First-principles data

r2SCAN run on HfZr3CN3 (space group Amm2, No. 38) finished: resistivity at 300 K = 15.4 μΩ cm
PBEsol run on IrO2 (space group P42/mnm), +1% uniaxial strain along [100] finished: resistivity at 300 K = 8.0 μΩ cm [lab value: unstrained IrO2 (P42/mnm): resistivity 50 μΩ cm (300 K)]
PBEsol run on AlMoTi2C2 (space group P6_3mc, No. 186) finished: resistivity at 300 K = 37.2 μΩ cm
PBEsol run on Y2PtGa3 (space group Cm) finished: resistivity at 300 K = 45.2 μΩ cm
PBEsol run on InAg2Ta (space group F-43m, No. 216) (remark: doubtful: two programs disagree under PBEsol) finished: resistivity at 300 K = 31.9 μΩ cm
r2SCAN run on V2CN (space group Amm2) finished: resistivity at 300 K = 56.3 μΩ cm
r2SCAN run on CoNiZn2 (space group P4/mmm) finished: resistivity at 300 K = 5.2 μΩ cm
r2SCAN run on CuLa3N (space group P4/mmm, No. 123) finished: resistivity at 300 K = 75.2 μΩ cm
r2SCAN run on Zr2ScMg (space group Pmm2, No. 25) finished: resistivity at 300 K = 63.5 μΩ cm
PBEsol run on PtW2Ti (space group Ama2, No. 40) (remark: doubtful) finished: resistivity at 300 K = 135.7 μΩ cm
PBEsol run on AlPt5P (space group P4/mmm, No. 123) finished: resistivity at 300 K = 19.6 μΩ cm
r2SCAN run on Al4CuAg (space group R-3m, No. 166), constrained to the RuCuAl4 lattice finished: resistivity at 300 K = 5.6 μΩ cm
r2SCAN run on GaAu2TiLa (space group I-4m2, No. 119) finished: resistivity at 300 K = 108.1 μΩ cm
r2SCAN run on SnPdPtMg (space group F-43m, No. 216) finished: resistivity at 300 K = 16.0 μΩ cm
r2SCAN run on Al2Ru3Ti (space group Cmmm, No. 65) finished: resistivity at 300 K = 13.0 μΩ cm
PBEsol run on Zr2AuGa (space group I4/mmm) finished: resistivity at 300 K = 27.8 μΩ cm
r2SCAN run on fluorite-type CoSi2 (space group Fm-3m, No. 225), (001)-plane biaxial strain: +2% finished: resistivity at 300 K = 9.8 μΩ cm [lab value: unstrained CoSi2 (fluorite, Fm-3m): resistivity 15 μΩ cm (298 K, approximate)]
r2SCAN run on ZrCuZn2 (space group F-43m) finished: resistivity at 300 K = 20.3 μΩ cm
PBEsol run on NiSbSe (space group Pmn2_1, No. 31), constrained to the CuSbSe lattice finished: resistivity at 300 K = 26.3 μΩ cm
PBEsol run on Hf2Si (space group P6_3/mmc, No. 194) finished: resistivity at 300 K = 34.9 μΩ cm
PBEsol run on In3CuCo (space group P3m1, No. 156), +3% (11-20) biaxial strain, out-of-plane dimension fixed finished: resistivity at 300 K = 14.0 μΩ cm
r2SCAN run on IrRh2Zn (space group I-4m2) finished: resistivity at 300 K = 12.4 μΩ cm
r2SCAN run on Al2Rh4NbTi (space group Pmm2, No. 25), constrained to the TiNbCo4Al2 lattice finished: resistivity at 300 K = 52.5 μΩ cm
PBEsol run on Mo3P (space group Pm-3n), on the lattice of V3P finished: resistivity at 300 K = 10.2 μΩ cm